Simulation summary

Formula, Symmetry, Case, Functional, Remark, Result
α-cristobalite SiO2(101) with 4.9 single silanols per nm², -, "band of the Si-O stretch of OH bonded to Si (mixed with the bend of OH bonded to Si; motion of the slab's own bonds; 8 modes per cell) at the reacting site before the step O-H* + SiMe3Cl → O-SiMe2Cl* + CH4, 1.6 nm² cell", r²SCAN+rVV10, such values missed their lab check in r2SCAN+rVV10, harmonic wavenumber of the band's lowest mode 890 cm-1; harmonic wavenumber of the band's highest mode 957 cm-1; harmonic wavenumber (as seen by a field normal to the surface) 926 cm-1; harmonic wavenumber (as seen by a field parallel to the surface) 914 cm-1
parallel bilayer of H-WTe2 on GaS in AbbA BcB stacking, -, "atomic planes listed from the bottom, A/B/C for anions, layers strained to share one in-plane unit cell", optB86b-vdW, not checked against measurements; sensitive to the choice of valence shells, interlayer spacing between the facing atomic planes 3.363 Å
a-GaZnO (Ga:Zn = 1:2), -, "O atom (neighbours Zn at 1.89 Å (which has 4 O), Zn at 1.93 Å (4 O), Zn at 1.98 Å (4 O), Zn at 2.07 Å (4 O); 3.54 Å from the defect) at an O vacancy holding two H (charge 0; as two H on metals; the missing O was bonded to 1 Ga and 3 Zn; nearest metals Ga at 1.8 Å, Zn at 2.1 Å, Zn at 2.2 Å, Zn at 3.1 Å and Zn at 3.2 Å)", LAK ΔSCF on r²SCAN geometries, not checked against measurements; a learned potential made the glass; includes a lasting rearrangement of the glass, core-level O 1s binding-energy shift (relative to its element's mean in the defect-free film) -0.01 eV
"isolated Au(ads) on biaxially strained Ir(111) (ε = −3%, compressive)", -, -, transition-state theory on RPBE with r²SCAN+rVV10's prefactor, not checked against measurements, rate per path of hopping in the easiest direction (25 °C) 1.3e+10 s⁻¹; rate per path of hopping in the easiest direction (100 °C) 3.1e+10 s⁻¹
"Ru(0001), with a quarter layer of O in hcp hollows (2×2)", -, "C atom (bonded to 2 H, N and C; C-N 1.40 Å, C-C 1.52 Å; one of 3 alike) of intact adsorbed Hf(NEt2)4, coverage 0.57 per nm²", r²SCAN ΔSCF on r²SCAN+rVV10 geometries, not checked against measurements, "core-level C 1s binding-energy shift (relative to C bonded to 2 H, N and C in gaseous Hf(NEt2)4, a mean over 8 such atoms, after adding the adsorbate-free surface's work function) -0.32 eV; initial-state part of the C 1s shift (relative to C bonded to 2 H, N and C in gaseous Hf(NEt2)4, a mean over 8 such atoms, after adding the adsorbate-free surface's work function) 2.12 eV; final-state (screening) part of the C 1s shift (relative to C bonded to 2 H, N and C in gaseous Hf(NEt2)4, a mean over 8 such atoms, after adding the adsorbate-free surface's work function) -2.44 eV"
MoP, P-6m2, "Re migration by the vacancy mechanism, on Mo's site, paired with a vacancy of Mo", PBEsol on r²SCAN geometries, the same calculation in r2SCAN missed its lab check, activation energy of diffusion at a fixed vacancy concentration 3.99 eV
ordered Hf0.5Zr0.5O2, Pc, "O-Ta pair (O_i–Ta_Hf), polar orthorhombic phase, Hf and Zr in alternate (001) planes, charge -2, spin 1/2, about C1 symmetry, nucleus: Zr with 7 O at 2.03 to 2.30 Å, 3.42 Å from the atom with the most spin", DD-PBE0 on HSE06 geometries, hardly checked against measurements for such a metal; the isotropic part lacks core polarization, axial ⁹¹Zr hyperfine coupling b (A∥ = a + 2b) 0.41 MHz
SiH3SiH2SiH2 adsorbed on Si-terminated PtSi(011) (b < a < c) precovered with 5.1 F nm⁻², -, surface cell area 1.58 nm², optB88-vdW//rev-vdW-DF2, the same calculation in rev-vdW-DF2 missed its lab check on clean surfaces, formation energy (against SiH4(g) and H2(g)) -0.43 eV; change in adsorption energy from the clean surface (positive if weaker) 0.65 eV
interstitial O near the interfaces of SiO2 on 4H-SiC(0001) and (000-1), -, "0.3 Å into 4H-SiC from interface 1, Si face (0001) of 4H-SiC against SiO2, bonded to 1 C + 1 Si at charge 0 and to 4 Si at charge -2", HSE06 hybrid DFT, one site in one model; one charge is only metastable; its depth differs with its charge; this method missed its lab check; includes rebonding, mass-weighted displacement ΔQ between the charge states (0/-2) 17.1 amu^½ Å
"InSb:C (F-43m, N_C = 9.0×10²⁰ cm⁻³, 6.25% of In sites)", -, "without spin-orbit coupling, r2SCAN+rVV10 cell size and shape kept as before doping, periodically spaced neutral dopants", TASK on r²SCAN geometries, not checked against measurements; its carriers are neither clearly free nor bound, shift of the valence band edge on doping (aligned at the host's cores) -0.063 eV; spectral weight kept by the valence band edge 90 %; share of the valence band edge on C 1.0 %
indium phosphide, F-43m, "Cu_In at the P core of the perfect 60° dislocation, Burgers vector 1/2⟨110⟩, line along ⟨110⟩, glide plane (111), core structure: glide set, with a 5/7 ring and a single period, one defect per 16.7 Å of line", r2SCAN meta-GGA, "this method missed its lab check in Si; the core shifts or is rebuilt, so it depends on the defects' spacing", "binding energy to the dislocation (positive if they attract, charge 0) 1.51 eV"
bixbyite indium oxide, -, "As-for-O substitution (AsO), spin magnetic moments of 1 and 0 μB in charge states +2 and +1, respectively", r2SCAN meta-GGA, "it has rearranged away from the named sites; one charge is never the lowest (negative U); such barriers missed their lab check, and real ones can be far lower", Marcus capture barrier (electron capture at charge +2) 0.00 eV
gas-phase conversion of CoCl2 to Co(SiCl3)Cl via silylation by SiHCl3 with release of HCl, -, -, PBE0-D3(BJ)//ωB97X-D3(BJ), not checked against measurements; a ground state's spin is unsure, reaction enthalpy at 298 K 123.7 kJ/mol
surface-hydroxylated m-ZrO2(-111) (4.5 OH_br/nm²), -, "surface O atom (bonded to 3 Zr, and to Zr of the adsorbate; 0.8 Å below the adsorbate-free surface's top heavy atom) beside intact adsorbed Zr(NMe2)4, coverage = 0.75/nm2", HSE06 ΔSCF on r²SCAN+rVV10 geometries, "its lab check passed, but had no case like this; a bond of the surface opens", "core-level O 1s binding energy (from the vacuum level of the adsorbate-free surface, calibrated to one measured line) 534.63 eV; core-level O 1s binding-energy shift (relative to the substrate's own line) 0.00 eV"
β-Si3N4(0001) with 6.0 NH2 and 6.0 NH per nm², -, "band of the antisymmetric Si-N stretch of NH2 bonded to two Si (one mode per cell) at the reacting site after the step N-H* + MoF6 → N-MoF5* + HF, 1.5 nm² cell", rev-vdW-DF2, "not checked against measurements; other bonds also changed, which the equation doesn't show; the product may have lower forms; less sure, as it couples to atoms that were held", "infrared intensity (per cell, field normal to the surface) 2.5 km/mol"
CH2C(CH2)NC(CH2)N* dissociation to CH2C(CH2)N* and CH2CN* on the mixed Ni/Si termination of NiSi(010) (b < a < c setting), -, -, harmonic transition-state theory on optB88-vdW//rev-vdW-DF2, "the same calculation in rev-vdW-DF2 missed its lab check on barriers; the surface itself rearranges; the barrier may be too low, as DFT didn't follow the whole path", log10 of the forward rate constant in s⁻¹ (200 °C) 7.0; log10 of the forward rate constant in s⁻¹ (300 °C) 8.2; log10 of the forward rate constant in s⁻¹ (400 °C) 9.1
zinc-blende Si0.5Ge0.5, -, "Sb-P pair (SbSi–PGe), an ordered alloy, charge +1, spin 1/2, about C3v symmetry, nucleus: Ge with 4 Si at 2.39 to 2.40 Å, 8.19 Å from the atom with the most spin, mean of 3 alike", DD-PBE0 on HSE06 geometries, the isotropic part lacks core polarization, isotropic ⁷³Ge hyperfine coupling a -12.8 MHz; axial ⁷³Ge hyperfine coupling b (A∥ = a + 2b) -0.53 MHz
amorphous Ga-Zn oxide (Ga:Zn = 5:1), -, "Ga atom (bonded to 5 O; to 4 O without the defect; 2.72 Å from the defect) at interstitial H (charge -1; as a hydroxyl; nearest metals Ga at 2.3 Å, Ga at 2.4 Å, Ga at 2.6 Å, Ga at 2.7 Å and Zn at 3.1 Å)", HSE06 on r²SCAN geometries, such values missed their lab check; a learned potential made the glass; metals trap two of the electrons, quadrupole coupling C_Q of ⁷¹Ga -14.6 MHz
zinc-blende GaAs, F-43m, "Bi on Ga's site, charge 0", r2SCAN meta-GGA, -, Bader charge of As (mean over 4 atoms 2.8 Å from the defect's centre) -0.69 e; Bader charge of Ga (mean over 11 atoms 4.1 Å from the defect's centre) 0.67 e; Bader charge of As (mean over 4 atoms 4.7 Å from the defect's centre) -0.67 e
gallium nitride, -, "N-As pair (N_i–As_N), spin magnetic moments of 1 and 0 μB in charge states 0 and -1, respectively", HISS, the pair isn't bound at some charges; such values missed their lab check, vertical emission energy if radiative (electron capture at charge 0) 0.28 eV; vertical photoionization energy (electron release from charge -1) 1.50 eV; vertical emission energy if radiative (hole capture at charge -1) 2.56 eV; vertical photoionization energy (hole release from charge 0) 3.77 eV
"slab model of the monoclinic HfO2 (-111) surface (P21/c, free-standing, 6 cation layers)", -, "bare, doped with 1 N for O and 1 F for O per 44 Å² cell, dopants in the middle layers", r²SCAN+rVV10, not checked against measurements, "mean change on doping in the bond vectors of cation layer 1 (counted from the surface, mean of both faces) 0.03 Å; mean change on doping in the bond vectors of cation layer 2 (counted from the surface, mean of both faces) 0.04 Å; mean change on doping in the bond vectors of cation layer 3 (counted from the surface, mean of both faces) 0.07 Å"
"H-adsorbed cubic TaN(100) (θ = 15.6 H/nm², initially adsorbate-free surface)", -, 0.77 nm² surface cell, r²SCAN+rVV10, "a rebuilt layer, which a real surface needn't reach; r2SCAN+rVV10's magnetism here may be an artefact; the slab may be too thin; the starting surface has a lower form", mean Bader charge before the modification (surface Ta bonded to 3 H of the added atoms) 1.90 e; mean Bader charge after the modification (surface Ta bonded to 3 H of the added atoms) 1.68 e; mean length of the intact back bonds to N before the modification (surface Ta bonded to 3 H of the added atoms) 2.220 Å; mean length of the intact back bonds to N after the modification (surface Ta bonded to 3 H of the added atoms) 2.351 Å
amorphous In-Ga oxide (In:Ga = 3:1), -, "O atom (bonded to 4 In; 3.36 Å from the defect) at two interstitial H from a split H2 (charge 0; as one H on metal and a hydroxyl; the metals nearest to either H are In at 1.9 Å, In at 2.4 Å, Ga at 2.4 Å, In at 2.5 Å and In at 2.9 Å)", r2SCAN meta-GGA, "such values missed their lab check; a learned potential made the glass; the sign means little, as η is near 1", quadrupole coupling C_Q of ¹⁷O -2.11 MHz; field-gradient asymmetry η 0.95
"S-covered 4H-SiC(11-20) (bare starting surface, 0.9 S nm⁻²)", -, 1.07 nm² surface cell, r²SCAN+rVV10, -, mean Bader charge before the modification (surface Si bonded to 1 S of the added atoms) 2.76 e; mean Bader charge after the modification (surface Si bonded to 1 S of the added atoms) 2.76 e; mean length of the intact back bonds to C before the modification (surface Si bonded to 1 S of the added atoms) 1.796 Å; mean length of the intact back bonds to C after the modification (surface Si bonded to 1 S of the added atoms) 1.854 Å